Calculations on RuCl2(CO)3 + CH3OH → Ru(CH3O)Cl(CO)3 + HCl (gas-phase protonolysis) with PW6B95-D3(BJ)//ωB97X-D3(BJ) (ωB97X-V for some structures) (remark: the same calculation in ωB97M-V missed its lab check on activation energies; the saddle lies below the separated products) yield a Δ‡H at 298 K (singlet PES, referenced to separated reactants) of 26.4 kJ mol⁻¹.
With r2SCAN-D4//ωB97X-D3(BJ), we obtain for the reaction of Si(CH$_{3}$)$_{3}$(OCH$_{3}$) with CH$_{3}$OH to form Si(CH$_{3}$)$_{2}$(OCH$_{3}$)$_{2}$ and CH$_{4}$ in the gas phase (remark: the same calculation in ωB97M-V missed its lab check on activation energies) a Δ‡H at 298 K (singlet PES, referenced to separated reactants) of 149.6 kJ mol⁻¹.
With ωB97M-V//ωB97X-D3(BJ), we obtain for the gas-phase reaction Mo(MeCp)(CO)(NO) + SiH3NHSiH3 → MoH(N(SiH3)2)(MeCp)(CO)(NO) (second reactant: a molecular model of an imide bridge; surface modeled: silicon nitride) (remark: not checked against measurements) a Δ‡H at 298 K (singlet PES, referenced to separated reactants) of -19.9 kJ mol⁻¹.
Calculations on the gas-phase protolysis SiI2(OCH3)2 + HI → SiI3OCH3 + CH3OH with PBE0-D3(BJ)//ωB97X-D3(BJ) (remark: the same calculation in ωB97M-V missed its lab check on activation energies) yield a Δ‡H at 298 K (singlet PES, referenced to separated reactants) of 73.2 kJ mol⁻¹.
With r2SCAN-D4//ωB97X-D3(BJ), we obtain for the gas-phase insertion AlF3 + SiHCl → Al(SiHClF)F2 (remark: the same calculation in ωB97M-V missed its lab check on activation energies) a Δ‡H at 298 K (singlet PES, referenced to separated reactants) of -86.7 kJ mol⁻¹.
With r2SCAN-D4//ωB97X-D3(BJ), we obtain for the reaction of NbF$_{5}$ with PH$_{3}$ to form Nb(PH$_{2}$)F$_{4}$ and HF in the gas phase (remark: the same calculation in ωB97M-V missed its lab check on activation energies; the saddle lies below the separated products) a Δ‡H at 298 K (singlet PES, referenced to separated reactants) of 105.0 kJ mol⁻¹.
Calculations on the gas-phase reaction of VCl4 with (CH3)2NNH2 to form V(CH3N(CH3)NH)Cl3 by proton transfer and HCl elimination with PW6B95-D3(BJ)//ωB97X-D3(BJ) (remark: the same calculation in ωB97M-V missed its lab check on activation energies) yield a H(TS) − H(separated reactants) at 298 K on the doublet (S = 1/2) surface of -21.8 kJ mol⁻¹.
Calculations on the exchange reaction MoO$_{2}$Br$_{2}$(g) + GeH$_{4}$(g) → MoH(O)$_{2}$Br(g) + GeH$_{3}$Br(g) with PBE0-D3(BJ)//ωB97X-D3(BJ) (remark: not checked against measurements) yield a Δ‡H at 298 K (singlet PES, referenced to separated reactants) of 110.6 kJ mol⁻¹.
Calculations on the gas-phase oxidative addition Rh(EtCp) + CH3CH2I → Rh(C2H5)(EtCp)I with ωB97M-V//ωB97X-D3(BJ) (remark: this method missed its lab check on activation energies; backside and radical paths weren't searched) yield a transition-state enthalpy relative to the separated reactants at 298 K for the triplet pathway of -47.2 kJ mol⁻¹.
With PW6B95-D3(BJ)//ωB97X-D3(BJ), we obtain for the exchange reaction Co(CH$_{2}$CHCH$_{2}$)(CO)$_{3}$(g) + SiH(CH$_{3}$)$_{3}$(g) → CoH(CO)$_{3}$(g) + Si(CH$_{2}$CHCH$_{2}$)(CH$_{3}$)$_{3}$(g) (remark: not checked against measurements) a Δ‡H at 298 K (singlet PES, referenced to separated reactants) of 133.7 kJ mol⁻¹.
With r2SCAN-D4//ωB97X-D3(BJ), we obtain for the reaction of SiF$_{3}$OCH$_{3}$ with CH$_{3}$OH to form SiF$_{2}$(OCH$_{3}$)$_{2}$ and HF in the gas phase (remark: the same calculation in ωB97M-V missed its lab check on activation energies) a Δ‡H at 298 K (singlet PES, referenced to separated reactants) of 66.9 kJ mol⁻¹.
With r2SCAN-D4//ωB97X-D3(BJ), we obtain for the gas-phase protolysis Ni(CH2CHCH2)Cp + (CH3)2NNH2 → Ni(CH3N(CH3)NH)Cp + CH3CHCH2 (remark: the same calculation in ωB97M-V missed its lab check on activation energies) a Δ‡H at 298 K (singlet PES, referenced to separated reactants) of 52.1 kJ mol⁻¹.
Calculations on the gas-phase protolysis Nb((CH3)3CN)(N(CH3)2)3 + (CH3)2NNH2 → Nb(CH3N(CH3)NH)((CH3)3CN)(N(CH3)2)2 + HN(CH3)2 with r2SCAN-D4//ωB97X-D3(BJ) (remark: the same calculation in ωB97M-V missed its lab check on activation energies) yield a Δ‡H at 298 K (singlet PES, referenced to separated reactants) of 9.6 kJ mol⁻¹.
With r2SCAN-D4//ωB97X-D3(BJ), we obtain for the gas-phase addition MoOCl4 + HCOOH → Mo(HCOO)(OH)Cl4 (remark: not checked against measurements) a Δ‡H at 298 K (singlet PES, referenced to separated reactants) of 70.6 kJ mol⁻¹.
With r2SCAN-D4//ωB97X-D3(BJ), we obtain for the reaction of BCl(OCH$_{3}$)$_{2}$ with CH$_{3}$OH to form B(OCH$_{3}$)$_{3}$ and HCl in the gas phase (remark: the same calculation in ωB97M-V missed its lab check on activation energies) a Δ‡H at 298 K (singlet PES, referenced to separated reactants) of 14.5 kJ mol⁻¹.
With CCSD(T)//ωB97X-D3(BJ), we obtain for the gas-phase oxidative addition Ir(MeCp) + H2S → IrH(MeCp)(SH) (remark: the same calculation in ωB97M-V missed its lab check on activation energies; strong spin-orbit coupling is left out; its basis overbinds saddles with such heavy atoms, so the barrier is probably too low) a Δ‡H at 298 K (singlet PES, referenced to separated reactants) of -143.8 kJ mol⁻¹.
Calculations on the abstraction Nb(CH$_{3}$)$_{3}$Cl$_{2}$(g) + CH$_{3}$(g) → Nb(CH$_{2}$)(CH$_{3}$)$_{2}$Cl$_{2}$(g) + CH$_{4}$(g) with PW6B95-D3(BJ)//ωB97X-D3(BJ) (remark: the same calculation in ωB97M-V missed its lab check on activation energies) yield a H(TS) − H(separated reactants) at 298 K on the doublet (S = 1/2) surface of 21.2 kJ mol⁻¹.
With r2SCAN-D4//ωB97X-D3(BJ), we obtain for the gas-phase protolysis Si(CH3)4 + N2H4 → Si(CH3)3(NHNH2) + CH4 (remark: the same calculation in ωB97M-V missed its lab check on activation energies) a Δ‡H at 298 K (singlet PES, referenced to separated reactants) of 196.2 kJ mol⁻¹.
Calculations on the gas-phase ligand exchange SiHCl3 + In(CH3)3 → SiHCl2CH3 + In(CH3)2Cl with PBE0-D3(BJ)//ωB97X-D3(BJ) (remark: not checked against measurements) yield a Δ‡H at 298 K (singlet PES, referenced to separated reactants) of 68.1 kJ mol⁻¹.
With PW6B95-D3(BJ)//ωB97X-D3(BJ), we obtain for the gas-phase protolysis MnCp2 + HCOOH → Mn(HCOO)Cp + CpH (remark: the same calculation in ωB97M-V missed its lab check on activation energies; a ground state's spin is unsure) an activation enthalpy at 298 K (from separated reactants, sextet path) of -1.0 kJ/mol.
With r2SCAN-D4//ωB97X-D3(BJ), we obtain for the abstraction Ta(CH$_{3}$)$_{3}$Cl$_{2}$(g) + CH$_{3}$(g) → Ta(CH$_{2}$)(CH$_{3}$)$_{2}$Cl$_{2}$(g) + CH$_{4}$(g) (remark: the same calculation in ωB97M-V missed its lab check on activation energies) a H(TS) − H(separated reactants) at 298 K on the doublet (S = 1/2) surface of 24.1 kJ mol⁻¹.
With PW6B95-D3(BJ)//ωB97X-D3(BJ), we obtain for the reaction of InClI$_{2}$ with HI to form InI$_{3}$ and HCl in the gas phase (remark: the same calculation in ωB97M-V missed its lab check on activation energies) a Δ‡H at 298 K (singlet PES, referenced to separated reactants) of -16.1 kJ mol⁻¹.
Calculations on the exchange reaction SiH$_{2}$ClCH$_{3}$(g) + AlH$_{3}$(g) → SiH$_{3}$Cl(g) + AlH$_{2}$(CH$_{3}$)(g) with PW6B95-D3(BJ)//ωB97X-D3(BJ) (remark: not checked against measurements) yield a Δ‡H at 298 K (singlet PES, referenced to separated reactants) of 66.3 kJ mol⁻¹.
Calculations on the abstraction SiH$_{3}$N(CH$_{3}$)$_{2}$(g) + NH$_{2}$(g) → SiH$_{3}$N(CH$_{2}$)(CH$_{3}$)(g) + NH$_{3}$(g) with PBE0-D3(BJ)//ωB97X-D3(BJ) (remark: the same calculation in ωB97M-V missed its lab check on activation energies) yield a H(TS) − H(separated reactants) at 298 K on the doublet (S = 1/2) surface of -2.7 kJ mol⁻¹.
Calculations on the oxidative addition reaction Ru(PF$_{3}$)$_{4}$ + CH$_{4}$ → RuH(CH$_{3}$)(PF$_{3}$)$_{4}$ in the gas phase with PW6B95-D3(BJ)//ωB97X-D3(BJ) (remark: the same calculation in ωB97M-V missed its lab check on activation energies) yield a Δ‡H at 298 K (singlet PES, referenced to separated reactants) of 32.7 kJ mol⁻¹.
Calculations on the gas-phase ligand exchange CpIr(COD) + HCOOH → Ir(HCOO)(COD) + CpH (cod: 1,5-cyclooctadiene) with ωB97M-V//ωB97X-D3(BJ) (remark: this method missed its lab check on activation energies; part of the path wasn't followed, so the barrier may be higher) yield a Δ‡H at 298 K (singlet PES, referenced to separated reactants) of 107.2 kJ mol⁻¹.
With PW6B95-D3(BJ)//ωB97X-D3(BJ), we obtain for the gas-phase protolysis TiCp(OH)2Cl + H2O → TiCp(OH)3 + HCl (remark: the same calculation in ωB97M-V missed its lab check on activation energies; the saddle lies below the separated products) a Δ‡H at 298 K (singlet PES, referenced to separated reactants) of 24.9 kJ mol⁻¹.
With r2SCAN-D4//ωB97X-D3(BJ), we obtain for the exchange reaction SiH$_{2}$I$_{2}$(g) + SiCl(CH$_{3}$)$_{3}$(g) → SiH$_{2}$ClI(g) + SiI(CH$_{3}$)$_{3}$(g) (remark: not checked against measurements) a Δ‡H at 298 K (singlet PES, referenced to separated reactants) of 162.0 kJ mol⁻¹.
With PBE0-D3(BJ)//ωB97X-D3(BJ), we obtain for the gas-phase reaction MoCp2 + cyclo[NHSiH2NHSiH2] → MoH(cyclo[NSiH2NHSiH2])Cp2 (second reactant: a molecular model of a silazane ring of two Si; surface modeled: silicon nitride) (remark: not checked against measurements; a structure keeps a stray imaginary mode) a Δ‡H at 298 K (singlet PES, referenced to separated reactants) of 27.6 kJ mol⁻¹.
With r2SCAN-D4//ωB97X-D3(BJ), we obtain for the gas-phase reaction CoCp2 + SiF(OSiH3)3 → CoCpF + Si(OSiH3)3(cyclo[CHCHCHCHCH]) (second reactant: a molecular model of a fluoride; surface modeled: silica) (remark: not checked against measurements; the saddle lies below the separated products; spin-contaminated) a H(TS) − H(separated reactants) at 298 K on the doublet (S = 1/2) surface of 155.4 kJ mol⁻¹.
With ωB97M-V//ωB97X-D3(BJ), we obtain for the gas-phase protonolysis Al(CH$_{3}$CH(CH$_{3}$)O)(CH$_{3}$)$_{2}$ + CH$_{3}$OH → Al(CH$_{3}$O)(CH$_{3}$)$_{2}$ + CH$_{3}$CH(CH$_{3}$)OH (remark: this method missed its lab check on activation energies; the saddle lies below the separated products) a Δ‡H at 298 K (singlet PES, referenced to separated reactants) of -64.0 kJ mol⁻¹.
Calculations on SiFI3 + HI → SiI4 + HF (gas-phase protonolysis) with r2SCAN-D4//ωB97X-D3(BJ) (remark: the same calculation in ωB97M-V missed its lab check on activation energies) yield a Δ‡H at 298 K (singlet PES, referenced to separated reactants) of 177.3 kJ mol⁻¹.